According to DFT (r2SCAN), the strontium ruthenium phosphide SrRu<sub>2</sub>P<sub>2</sub> (space group I4/mmm, tetragonal) has an absorption of a small sphere in water (400 to 700 nm) of 17 μm²/μm³ and an absorption of a small sphere in water (700 to 1350 nm) of 6.6 μm²/μm³. According to DFT (r2SCAN), Ca6In5Sn (space group Cmmm) has an absorption of a small sphere in water (400 to 700 nm) of 24 μm²/μm³ and an absorption of a small sphere in water (700 to 1350 nm) of 5.3 μm²/μm³.